DFT results

According to DFT (r2SCAN), ScZn17Al [R3m] has an absorptive part of the interband relative permittivity at 3 eV of 17 and an absorptive part of the interband relative permittivity at 5 eV of 3.5.
At the DFT (r2SCAN) level, SnBiP₂ [R3̄m, No. 166] shows an absorptive part of the interband relative permittivity at 3 eV of 12 and an absorptive part of the interband relative permittivity at 5 eV of 2.3.
At the DFT (r2SCAN) level, Cu₆AlSn [Pmm2, No. 25] shows an absorptive part of the interband relative permittivity at 0.5 eV of 66, an absorptive part of the interband relative permittivity at 0.75 eV of 21, an absorptive part of the interband relative permittivity at 1 eV of 8.8, an absorptive part of the interband relative permittivity at 1.25 eV of 4.9, an absorptive part of the interband relative permittivity at 1.5 eV of 3.4 and an absorptive part of the interband relative permittivity at 2 eV of 3.4.
According to DFT (r2SCAN), Ca₈Mg₂Zn [C2/m, No. 12] has an absorptive part of the interband relative permittivity at 0.5 eV of 79, an absorptive part of the interband relative permittivity at 0.75 eV of 36, an absorptive part of the interband relative permittivity at 1 eV of 23, an absorptive part of the interband relative permittivity at 1.25 eV of 15, an absorptive part of the interband relative permittivity at 1.5 eV of 8.6 and an absorptive part of the interband relative permittivity at 2 eV of 5.1.
According to DFT (r2SCAN), Hf₂Ru₅ZnB₂ [P4/mbm, No. 127] has an absorptive part of the interband relative permittivity at 3 eV of 21 and an absorptive part of the interband relative permittivity at 5 eV of 11.
At the DFT (r2SCAN) level, MgFe₂P₂ [I4/mmm, No. 139] shows an absorptive part of the interband relative permittivity at 3 eV of 9.4 and an absorptive part of the interband relative permittivity at 5 eV of 12.
According to DFT (r2SCAN), Ta₅Ru₄Rh [P4/mmm, No. 123] has an absorptive part of the interband relative permittivity at 3 eV of 25 and an absorptive part of the interband relative permittivity at 5 eV of 15.
At the DFT (r2SCAN) level, SrAu2Zn3 [P6/mmm] shows an absorptive part of the interband relative permittivity at 3 eV of 5.5 and an absorptive part of the interband relative permittivity at 5 eV of 5.7.
At the DFT (r2SCAN) level, RbMg₄Tl₅ [P4/mmm, No. 123] shows an absorptive part of the interband relative permittivity at 3 eV of 16 and an absorptive part of the interband relative permittivity at 5 eV of 1.9.
According to DFT (r2SCAN), Sr₂Al₃Si₄ [Cmce, No. 64] has an absorptive part of the interband relative permittivity at 0.5 eV of 60, an absorptive part of the interband relative permittivity at 0.75 eV of 37, an absorptive part of the interband relative permittivity at 1 eV of 26, an absorptive part of the interband relative permittivity at 1.25 eV of 27, an absorptive part of the interband relative permittivity at 1.5 eV of 29 and an absorptive part of the interband relative permittivity at 2 eV of 31.
According to DFT (r2SCAN), Pd7Cu4Au [P-3m1] has an absorptive part of the interband relative permittivity at 3 eV of 11 and an absorptive part of the interband relative permittivity at 5 eV of 5.6.
At the DFT (r2SCAN) level, Ta₃Mo₄Cr [P4/mmm, No. 123] shows an absorptive part of the interband relative permittivity at 0.5 eV of 60, an absorptive part of the interband relative permittivity at 0.75 eV of 34, an absorptive part of the interband relative permittivity at 1 eV of 33, an absorptive part of the interband relative permittivity at 1.25 eV of 34, an absorptive part of the interband relative permittivity at 1.5 eV of 34 and an absorptive part of the interband relative permittivity at 2 eV of 26.
At the DFT (r2SCAN) level, TlAg₆O₈(NO₃) [Fmm2, No. 42] shows an absorptive part of the interband relative permittivity at 0.5 eV of 20, an absorptive part of the interband relative permittivity at 0.75 eV of 8.4, an absorptive part of the interband relative permittivity at 1 eV of 2.8, an absorptive part of the interband relative permittivity at 1.25 eV of 1.5, an absorptive part of the interband relative permittivity at 1.5 eV of 0.88 and an absorptive part of the interband relative permittivity at 2 eV of 4.3.
At the DFT (r2SCAN) level, La2PdAg [P21/m] shows an absorptive part of the interband relative permittivity at 0.5 eV of 52, an absorptive part of the interband relative permittivity at 0.75 eV of 37, an absorptive part of the interband relative permittivity at 1 eV of 26, an absorptive part of the interband relative permittivity at 1.25 eV of 24, an absorptive part of the interband relative permittivity at 1.5 eV of 17 and an absorptive part of the interband relative permittivity at 2 eV of 11.
According to DFT (r2SCAN), Ca2ScPt7As3 [I-4m2] has an absorptive part of the interband relative permittivity at 0.5 eV of 29, an absorptive part of the interband relative permittivity at 0.75 eV of 27, an absorptive part of the interband relative permittivity at 1 eV of 37, an absorptive part of the interband relative permittivity at 1.25 eV of 37, an absorptive part of the interband relative permittivity at 1.5 eV of 30 and an absorptive part of the interband relative permittivity at 2 eV of 21.
According to DFT (r2SCAN), MgTiPd [P4/nmm, No. 129] has an absorptive part of the interband relative permittivity at 0.5 eV of 61, an absorptive part of the interband relative permittivity at 0.75 eV of 28, an absorptive part of the interband relative permittivity at 1 eV of 22, an absorptive part of the interband relative permittivity at 1.25 eV of 27, an absorptive part of the interband relative permittivity at 1.5 eV of 38 and an absorptive part of the interband relative permittivity at 2 eV of 26.
According to DFT (r2SCAN), BaSr₂Ag₃ [P4/mmm, No. 123] has an absorptive part of the interband relative permittivity at 3 eV of 7.3 and an absorptive part of the interband relative permittivity at 5 eV of 3.5.
At the DFT (r2SCAN) level, MgZnAl₃ [P2₁/m, No. 11] shows an absorptive part of the interband relative permittivity at 0.5 eV of 185, an absorptive part of the interband relative permittivity at 0.75 eV of 137, an absorptive part of the interband relative permittivity at 1 eV of 85, an absorptive part of the interband relative permittivity at 1.25 eV of 66, an absorptive part of the interband relative permittivity at 1.5 eV of 49 and an absorptive part of the interband relative permittivity at 2 eV of 24.
According to DFT (r2SCAN), HfIr₃Ga₂ [P4/mmm, No. 123] has an absorptive part of the interband relative permittivity at 0.5 eV of 25, an absorptive part of the interband relative permittivity at 0.75 eV of 15, an absorptive part of the interband relative permittivity at 1 eV of 10, an absorptive part of the interband relative permittivity at 1.25 eV of 8.5, an absorptive part of the interband relative permittivity at 1.5 eV of 11 and an absorptive part of the interband relative permittivity at 2 eV of 18.
According to DFT (r2SCAN), ZrTiPt6 [P4/mmm] has an absorptive part of the interband relative permittivity at 0.5 eV of 17, an absorptive part of the interband relative permittivity at 0.75 eV of 17, an absorptive part of the interband relative permittivity at 1 eV of 26, an absorptive part of the interband relative permittivity at 1.25 eV of 32, an absorptive part of the interband relative permittivity at 1.5 eV of 29 and an absorptive part of the interband relative permittivity at 2 eV of 38.
According to DFT (r2SCAN), Zn [P63/mmc] has an absorptive part of the interband relative permittivity at 0.5 eV of 41, an absorptive part of the interband relative permittivity at 0.75 eV of 11, an absorptive part of the interband relative permittivity at 1 eV of 3.4, an absorptive part of the interband relative permittivity at 1.25 eV of 2.3, an absorptive part of the interband relative permittivity at 1.5 eV of 26 and an absorptive part of the interband relative permittivity at 2 eV of 59.
According to DFT (r2SCAN), Ca₂InGa₃Al₄ [P4̄m2, No. 115] has an absorptive part of the interband relative permittivity at 3 eV of 26 and an absorptive part of the interband relative permittivity at 5 eV of 4.7.
At the DFT (r2SCAN) level, Pt₃B [P222₁, No. 17] shows an absorptive part of the interband relative permittivity at 0.5 eV of 77, an absorptive part of the interband relative permittivity at 0.75 eV of 48, an absorptive part of the interband relative permittivity at 1 eV of 32, an absorptive part of the interband relative permittivity at 1.25 eV of 29, an absorptive part of the interband relative permittivity at 1.5 eV of 25 and an absorptive part of the interband relative permittivity at 2 eV of 20.
At the DFT (r2SCAN) level, Ag₄Ga₃Al [C2/m, No. 12] shows an absorptive part of the interband relative permittivity at 0.5 eV of 85, an absorptive part of the interband relative permittivity at 0.75 eV of 57, an absorptive part of the interband relative permittivity at 1 eV of 48, an absorptive part of the interband relative permittivity at 1.25 eV of 42, an absorptive part of the interband relative permittivity at 1.5 eV of 28 and an absorptive part of the interband relative permittivity at 2 eV of 21.
According to DFT (r2SCAN), CaPt₅As [R3̄, No. 148] has an absorptive part of the interband relative permittivity at 0.5 eV of 86, an absorptive part of the interband relative permittivity at 0.75 eV of 53, an absorptive part of the interband relative permittivity at 1 eV of 50, an absorptive part of the interband relative permittivity at 1.25 eV of 40, an absorptive part of the interband relative permittivity at 1.5 eV of 31 and an absorptive part of the interband relative permittivity at 2 eV of 25.
At the DFT (r2SCAN) level, Y₂MgZn [P4/mmm, No. 123] shows an absorptive part of the interband relative permittivity at 0.5 eV of 53, an absorptive part of the interband relative permittivity at 0.75 eV of 33, an absorptive part of the interband relative permittivity at 1 eV of 30, an absorptive part of the interband relative permittivity at 1.25 eV of 26, an absorptive part of the interband relative permittivity at 1.5 eV of 20 and an absorptive part of the interband relative permittivity at 2 eV of 19.
According to DFT (r2SCAN), Y₃Al₅ [Cmcm, No. 63] has an absorptive part of the interband relative permittivity at 0.5 eV of 73, an absorptive part of the interband relative permittivity at 0.75 eV of 47, an absorptive part of the interband relative permittivity at 1 eV of 38, an absorptive part of the interband relative permittivity at 1.25 eV of 25, an absorptive part of the interband relative permittivity at 1.5 eV of 18 and an absorptive part of the interband relative permittivity at 2 eV of 15.
At the DFT (r2SCAN) level, PaReAl₂ [P2₁/m, No. 11] shows an absorptive part of the interband relative permittivity at 0.5 eV of 41, an absorptive part of the interband relative permittivity at 0.75 eV of 39, an absorptive part of the interband relative permittivity at 1 eV of 38, an absorptive part of the interband relative permittivity at 1.25 eV of 38, an absorptive part of the interband relative permittivity at 1.5 eV of 31 and an absorptive part of the interband relative permittivity at 2 eV of 29.
At the DFT (r2SCAN) level, BaPt₃P₃ [Pm3̄n, No. 223] shows an absorptive part of the interband relative permittivity at 0.5 eV of 49, an absorptive part of the interband relative permittivity at 0.75 eV of 27, an absorptive part of the interband relative permittivity at 1 eV of 18, an absorptive part of the interband relative permittivity at 1.25 eV of 16, an absorptive part of the interband relative permittivity at 1.5 eV of 18 and an absorptive part of the interband relative permittivity at 2 eV of 26.
According to DFT (r2SCAN), Ca₄Ag₂ZnIn [R3̄m, No. 166] has an absorptive part of the interband relative permittivity at 3 eV of 7.9 and an absorptive part of the interband relative permittivity at 5 eV of 3.9.
At the DFT (r2SCAN) level, Pd7In5 [C2/m] shows an absorptive part of the interband relative permittivity at 3 eV of 7.8 and an absorptive part of the interband relative permittivity at 5 eV of 6.3.
According to DFT (r2SCAN), La₂Rh₃IrSn₄ [P4̄m2, No. 115] has an absorptive part of the interband relative permittivity at 0.5 eV of 61, an absorptive part of the interband relative permittivity at 0.75 eV of 50, an absorptive part of the interband relative permittivity at 1 eV of 33, an absorptive part of the interband relative permittivity at 1.25 eV of 23, an absorptive part of the interband relative permittivity at 1.5 eV of 16 and an absorptive part of the interband relative permittivity at 2 eV of 15.